Computed values

formula	symmetry	case	functional	remark	isotropic ¹⁷⁷Hf hyperfine coupling a [MHz]	axial ¹⁷⁷Hf hyperfine coupling b (A∥ = a + 2b) [MHz]
HfO2	Pca21	Si on Hf's site next to Ti on Hf's site, charge +1, spin 1/2, about C1 symmetry, nucleus: Hf with 7 O at 2.08 to 2.25 Å, 3.64 Å from the atom with the most spin	r²SCAN on HSE06 geometries	a lower, rearranged state exists; the electron may be partly the host's own; the isotropic part lacks core polarization	-8.50	0.18